Compound & Case & Functional & Remark & N 1s BE (vs. E_vac of the adsorbate-free surface, one-point calibration to experiment) [eV] \\
\hline
hydroxylated monoclinic HfO2(-111), with 2.3 terminal OH and 2.3 bridging OH per nm² & N atom (in C16H40N4Ta; bonded to 2 C and Ta; one of 2 alike) of reacted Ta(NtBu)(NEt2)3 (turned into C16H40N4Ta (with H from the slab, on O)), coverage 0.57 per nm² & r2SCAN ΔSCF on r2SCAN+rVV10 geometries & its lab check passed, but had no case like this; other products may be lower & 402.58 \\